We ran GGA-PBEsol on Hf3RhCu2 (No. 123) and found that its volume is 16.5 Å³/atom. When ZrRh6Ga (No. 123) is calculated with r²SCAN, the volume is 14.6 Å³/atom. When YTi2Rh3 (P4/mmm) is calculated with GGA-PBEsol, the volume is 16.0 Å³/atom. When CoCuSn4 (No. 166) is calculated with SevenNet-l3i5 (machine-learned potential), the volume is 21.5 Å³/atom. When ScBiSe (No. 129) is calculated with GGA-PBEsol, the volume is 24.4 Å³/atom. We ran GGA-PBEsol on B5P2AsSb2 (Imm2) and found that its volume is 14.3 Å³/atom. When SrIn2Ge2O8 (No. 147) is calculated with r²SCAN, the volume is 16.9 Å³/atom. We ran vdW-DF2 on AgZn2 (No. 194) and found that its volume is 16.3 Å³/atom. When Ba2PrSbO6 (No. 148) is calculated with r²SCAN, the volume is 15.8 Å³/atom. When Cd4As5P3 (No. 1) is calculated with r²SCAN, the volume is 26.0 Å³/atom. We ran r²SCAN on CaAsP (Pm) and found that its volume is 21.8 Å³/atom. We ran GGA-PBEsol on Lu2ZrTiO7 (No. 74) and found that its volume is 11.9 Å³/atom.